Within DFT-PBE, the lead metaantimonate (11-20) surface (#162) (d_slab = 10.8 Å) is found to have a surface energy per unit area of 0.9 J/m2.

Within DFT-PBEsol, Mg7ZnS6SeTe (#8) is found to have a Zn–neighbour distance averaged over the 4 closest atoms of 2.382 Å and a Mg–neighbour distance averaged over the 4 closest atoms of 2.507 Å.

Within DFT-PBE, a neutral Si vacancy in LaPt3Si (Pm) (30-atom cell, from the pure elements) (remark: doubtful: it includes the strain energy of another functional's geometry) is found to have a formation energy E_f of 2.2 eV.

A sheet of BiSb5Se3Te6 (Cm) (2 layers) was studied in r²SCAN+rVV10 (remark: doubtful), where its electron affinity (EA) equals 4.4 eV.

Ni2AsI (#187) was studied in DFT-PBE, where its unit-cell parameter a equals 3.734 Å, its cell length c equals 6.036 Å, its ρ equals 7.274 g/cm³, its mean nearest-neighbour (NN) spacing equals 2.507 Å and its shortest interatomic distance equals 2.369 Å.

A sheet of Sb2Te3 (R-3m) (3 layers) was studied in PBEsol+D3(BJ), where its electron affinity (EA) equals 4.4 eV.

The (11-20) surface of TaNbN2 (P-6m2) (4.4 Å film) was studied in DFT-PBEsol, where its theoretical VBM–CBM gap equals 0.0 eV.

Within DFT (LDA), a two-dimensional structure of NbWReS6 (#8) (2 layers thick) (remark: doubtful) is found to have an electron affinity (EA) of 4.6 eV.

A neutral oxygen vacancy (next to 2 Ga and 1 In) in InGa2AlO6 (#8) (30 atoms per supercell) was studied in DFT-PBEsol, where its mean outward relaxation of the nearest neighbours around the defect equals -0.097 Å and its largest host-atom relaxation distance equals 0.527 Å.

Substitutional phosphorus on the germanium site (site 7 of 8) in Pb3Ge8C (#6) (dopant: P, 12.5%) was studied in DFT-PBEsol, where its D(E) averaged from about 0.4 eV below to about 0.4 eV above EF equals 0.348 states/eV per atom.

ordered Mg0.25Cd0.75O (#38) was studied in SCAN, where its effective mass of electrons equals 0.17 m0.

the ordered Ga0.2Al0.8P (100) surface (#44) (d_slab = 3.9 Å) was studied in DFT-r2SCAN, where its valence band maximum below the vacuum level equals 6.2 eV.